Calculations on WF6/a-Ta2O5 with 4.7 surface OH groups per nm² (non-dissociative adsorption, θ = 0.79 nm⁻²) with r²SCAN+rVV10 (remark: one small patch, and a learned potential made the glass; the surface is metastable, as it has a lower form) yield a shortest adsorbate–surface W–O distance of 2.06 Å, a closest H···F hydrogen-bonding contact, surface O-H as donor of 1.79 Å and a largest-magnitude change in W-F bond length on adsorption (signed) of 0.080 Å.